At the r²SCAN with HSE06 band edges level, an Ag interstitial (Ag_i) in triclinic disilver dimolybdate (in equilibrium with the host's decomposition products) (remark: further charges may be stable) shows a defect formation energy E^f for a mid-gap Fermi level of 0.70 eV. According to r²SCAN with HSE06 band edges, Mn at the Sc position (MnSc) in Y2ScInS6 (No. 146) (growth conditions most conducive to defect formation) has an energy of formation for net charge +5 with the electron chemical potential at the VBM of -0.69 eV, an energy of formation for net charge +4 with the electron chemical potential at the VBM of -1.07 eV, an energy of formation for net charge +3 with the electron chemical potential at the VBM of -1.26 eV, an energy of formation for net charge +2 with the electron chemical potential at the VBM of -0.35 eV, an energy of formation for net charge +1 with the electron chemical potential at the VBM of -0.16 eV and an energy of formation for net charge 0 with the electron chemical potential at the VBM of 0.77 eV. At the DFT (r2SCAN) level, HfFeRhIn (No. 216) shows a size of the spin moment per rhodium atom with spin-orbit interaction included of 0.16 Bohr magnetons. Measurements on CuGaTe2 (I-42d) find a band gap of 1.23 eV (chalcopyrite). According to G₀W₀@PBE, chalcopyrite copper gallium ditelluride (No. 122) (structure from r2SCAN with the rVV10 vdW correction) has a theoretical band-gap energy of 1.2 eV. According to DFT (r2SCAN), Hf2ZrIrAu2Ga3 (No. 38) has an EFG asymmetry parameter η at the Hf site of 0.23. At the DFT (r2SCAN) level, WNiPt (No. 44) shows a V_zz at the Pt nucleus of -2.27 ×10²¹ V/m² and an EFG asymmetry parameter η at the Pt site of 0.96. At the DFT (r2SCAN) level, the 193Ir Mössbauer resonance in Zr4Ru3Ir (No. 47) shows an electric quadrupole splitting at the iridium nucleus of 1.05 mm/s, a V_zz at the Ir nucleus of 6.81 ×10²¹ V/m² and an EFG asymmetry parameter η at the Ir site of 0.15. According to r²SCAN with spin–orbit coupling, FePd2Zn (P4/mmm) has a magnetocrystalline anisotropy coefficient of -0.39 MJ/m³ and a MCA energy of -0.14 meV per magnetic atom. According to DFT (r2SCAN), EuSi2 on top of diamond (100) has an interfacial energy of 3.93 J/m². At the DFT (r2SCAN) level, V3Fe2Ru2 (No. 166) shows a logarithmic volume derivative of the magnetic moment of 6.34 and a bulk modulus of 163 GPa. According to r²SCAN with HSE06's shift, amorphous Sb53Te26Se21 (remark: a learned potential made the glass; this method failed a lab check: Tauc gap, between like materials) has a theoretical optical gap E_opt from Tauc extrapolation of 0.629 eV. According to HSE06 with spin–orbit coupling, stannite-type copper zinc tin selenide has an intrinsic Seebeck coefficient at 300 K of -706 μV K⁻¹, an intrinsic Seebeck coefficient at 600 K of -340 μV K⁻¹ and an intrinsic Seebeck coefficient at 900 K of -216 μV K⁻¹. At the DFT (r2SCAN) level, CaIrO3 (calcium iridate) (No. 167) shows a V_zz at the Ir nucleus of 8.58 ×10²¹ V/m² and an EFG asymmetry parameter η at the Ir site of 0.00. At the DFT (r2SCAN) level, HfTi2 (No. 189) shows an interstitial electron count per f.u. of 0.14. According to DFT (r2SCAN), Ca2PdPt2 (No. 71) has a V_zz at the Pt nucleus of 28.1 ×10²¹ V/m² and an EFG asymmetry parameter η at the Pt site of 0.78. According to r²SCAN with HSE06 band edges, Sr on top of InGaP2 (110) (remark: this method failed a lab check: a barrier's change between two contacts on one III–V crystal; this method failed a lab check: a barrier's change between two nitrides or other such compounds on Si or Ge) has a Schottky barrier height for electrons of 0.65 eV. According to DFT (r2SCAN), Au2CuGe (P4/mmm) has a V_zz at the Au nucleus of -16.1 ×10²¹ V/m², an EFG asymmetry parameter η at the Au site of 0.00, a magnitude of the Au quadrupole coupling constant of 213 MHz and a max. NQR freq. (Au) of 106 MHz. According to r²SCAN with HSE06 band edges, the vanadium vacancy (Vac_V) in monoclinic lanthanum orthovanadate has a (2+/+) CTL above the VBM of 2.17 eV and a (+/0) CTL above the VBM of 2.32 eV. According to HSE06 with spin–orbit coupling, BeAs2 (P21/c) has a largest principal value of the undoped σ/τ tensor at 600 K of 4e-05 ×10¹⁸ per Ω m s, a second-highest principal conductivity over scattering time at 600 K without doping of 1e-05 ×10¹⁸ per Ω m s and an electrical conductivity divided by relaxation time (undoped, third-best conducting axis, 600 K) of 3e-06 ×10¹⁸ per Ω m s. According to DFT (r2SCAN), Fe3Ir (No. 71) has a V_zz at the Ir nucleus of 3.11 ×10²¹ V/m², an EFG asymmetry parameter η at the Ir site of 0.31, a magnitude of the Ir quadrupole coupling constant of 61.4 MHz and a max. NQR freq. (Ir) of 31.2 MHz. According to r²SCAN with HSE06 band edges, Ta at the W position (TaW) in beta-tungstia (No. 60) (growth conditions most conducive to defect formation) has a defect formation energy E^f for a mid-gap Fermi level of 1.19 eV. At the DFT (r2SCAN) level, the 197Au Mössbauer spectrum of HfAuZn3 (Pnma) shows an electric quadrupole splitting at the gold nucleus of 2.52 mm/s, a V_zz at the Au nucleus of 22.1 ×10²¹ V/m² and an EFG asymmetry parameter η at the Au site of 0.68. At the r²SCAN+rVV10 level, Cs2HgNbBr6 (No. 166) shows an average partial charge on cesium by Bader partitioning of 0.87 e, an average partial charge on mercury by Bader partitioning of 0.01 e, an average partial charge on niobium by Bader partitioning of 1.96 e and an average partial charge on bromine by Bader partitioning of -0.62 e. At the r²SCAN+rVV10 level, BaAu2SnBi (No. 119) shows a V_zz at the Au nucleus of -15.0 ×10²¹ V/m² and an EFG asymmetry parameter η at the Au site of 0.02. According to DFT (r2SCAN), ScIrGe (No. 129) has a V_zz at the Ir nucleus of -1.75 ×10²¹ V/m² and an EFG asymmetry parameter η at the Ir site of 0.00. At the DFT (r2SCAN) level, Ba2PtAuIn4 (No. 38) shows a V_zz at the Pt nucleus of 12.8 ×10²¹ V/m², an EFG asymmetry parameter η at the Pt site of 0.55, a V_zz at the Au nucleus of 12.1 ×10²¹ V/m², an EFG asymmetry parameter η at the Au site of 0.27, a magnitude of the Au quadrupole coupling constant of 160 MHz and a max. NQR freq. (Au) of 81.0 MHz. According to GW (G₀W₀@r²SCAN), Cu2MoO4 (No. 227) has a theoretical minimum direct band gap of 1.39 eV, a Z_VBM of 0.57, a renormalisation factor Z at the conduction-band minimum of 0.68, a theoretical electronic band gap E_g with SOC included of 1.36 eV and a theoretical smallest direct gap including spin–orbit coupling (SOC) of 1.36 eV. At the HSE06 with spin–orbit coupling level, electrons in LuN (Fm-3m) shows a 600 K Seebeck coefficient when doped to 1e+18 carriers per cubic centimeter of -512 μV K⁻¹, a 600 K Seebeck coefficient when doped to 1e+19 carriers per cubic centimeter of -317 μV K⁻¹ and a 600 K Seebeck coefficient when doped to 1e+20 carriers per cubic centimeter of -139 μV K⁻¹. At the DFT (r2SCAN) level, Zr2IrAl3 (No. 194) shows a magnitude of the Ir quadrupole coupling constant of 165 MHz and a max. NQR freq. (Ir) of 82.5 MHz. At the DFT (r2SCAN) level, the 193Ir Mössbauer resonance in Sr2Ir2Zn3 (No. 12) shows an electric quadrupole splitting at the iridium nucleus of 4.06 mm/s, a V_zz at the Ir nucleus of 25.1 ×10²¹ V/m² and an EFG asymmetry parameter η at the Ir site of 0.56. According to DFT (r2SCAN), Fe2Rh6Ir (C2/m) has an EFG asymmetry parameter η at the Fe site of 0.63, a V_zz at the Ir nucleus of 4.95 ×10²¹ V/m², an EFG asymmetry parameter η at the Ir site of 0.71, a magnitude of the Ir quadrupole coupling constant of 97.6 MHz and a max. NQR freq. (Ir) of 52.7 MHz. At the DFT (r2SCAN) level, the 193Ir Mössbauer spectrum of MgIrNbO6 (P42nm) shows an electric quadrupole splitting at the iridium nucleus of 3.88 mm/s, a V_zz at the Ir nucleus of 25.0 ×10²¹ V/m² and an EFG asymmetry parameter η at the Ir site of 0.22.